DFT results

Within ωB97X-D3(BJ), gaseous InH2(NEtMe) (name: (ethylmethylamido)dihydridoindium) is found to have a shortest In-H distance (center to ligand) of 1.708 Å, a longest In-H distance (center to ligand) of 1.718 Å, a In-N distance of 2.014 Å, a H-In-H angle of 127 degrees, a smallest H-In-N angle of 111 degrees and a largest H-In-N angle of 122 degrees.
Within ωB97X-D3(BJ), gaseous InH3(OMe2)⁺ (doublet, rearranged, cation of: (dimethyl ether)trihydridoindium) (remark: DFT may falsely share the charge between the ion's pieces) is found to have a shortest In-H distance of 1.707 Å and a In-O distance of 3.496 Å.
Within ωB97X-D3(BJ), gaseous InH3(NCMe)⁻ (doublet, in loosely held pieces, anion of: (acetonitrile)trihydridoindium) is found to have a shortest In-H distance of 1.775 Å and a In-N distance of 6.299 Å.
gaseous [InH2Me]2 was studied in PBE0-D3(BJ), where its shortest In-H distance (centre to ligand) equals 1.714 Å, its longest In-H distance (centre to ligand) equals 1.951 Å, its In-C distance (centre to ligand) equals 2.142 Å, its intrinsic atomic orbital charge on the central In equals 0.64 e, its Bader charge on the central In equals 1.15 e and its distance between the two central atoms equals 2.954 Å.
Within ωB97X-D3(BJ), gaseous InH3(OH2)⁻ (doublet, in loosely held pieces, anion of: aquatrihydridoindium) is found to have a shortest In-H distance of 1.778 Å and a In-O distance of 3.610 Å.